Ga5CoLa in P4/mmm
functional: PBEsol+DMFT
maximum long-time d-shell magnetic moment in the paramagnetic phase: 0.096 μ_B
maximum instantaneous local moment of a d shell: 1.386 μ_B
quasiparticle mass enhancement: 1.121